Calculated properties

compound; method; remark; adsorption energy from the free atom (negative if bound) [eV]
Ni adatom on Pt(100); RPBE; the same calculation in r2SCAN+rVV10 missed its lab check on metal adatoms; -4.014
lone Co adatom on the Zr-alloyed Mo(110) surface, with Zr in 25% of top-layer sites; r²SCAN+rVV10; "this method missed its lab check on metal adatoms; functionals disagree on its spin; the added element's arrangement is assumed"; -4.397
Ge/WC(0001) (W-terminated, clean), single adatom; rev-vdW-DF2; not checked against measurements; -4.576
isolated Fe adatom on single-layer MoTe₂; rev-vdW-DF2; the same calculation in r2SCAN+rVV10 missed its lab check on metal adatoms; -1.835
isolated Pb adatom on H-covered Si(111) (H bound 1:1 to the top-layer Si atoms); rev-vdW-DF2; "the same calculation in r2SCAN+rVV10 missed its lab check on metal adatoms; it has partly or wholly broken a bond of the surface"; -1.387
Ni/Ta(110) (single adatom, 1.5% biaxial tensile strain); r²SCAN+rVV10; this method missed its lab check on metal adatoms; -4.954
Sb adatom on Al(111); RPBE; not checked against measurements; -2.844
Zn adatom on bare NiAl(110); rev-vdW-DF2; the same calculation in r2SCAN+rVV10 missed its lab check on metal adatoms; -1.022
Os on 1L 1T-ZrS₂ (one adsorbed atom); GGA-PBEsol; the same calculation in r2SCAN+rVV10 missed its lab check on metal adatoms; -6.582
a single Co adatom on Rh(111) with a quarter monolayer of C; RPBE; "the same calculation in r2SCAN+rVV10 missed its lab check on metal adatoms; the added element's arrangement is assumed"; -5.297
Zn adatom on Ru(0001); GGA-PBEsol; the same calculation in r2SCAN+rVV10 missed its lab check on metal adatoms; -1.980
Pt on 1L 1T-SnS₂ (one adsorbed atom); HSE06+D3(BJ)//r²SCAN+rVV10; the same calculation in r2SCAN+rVV10 missed its lab check on metal adatoms; -4.721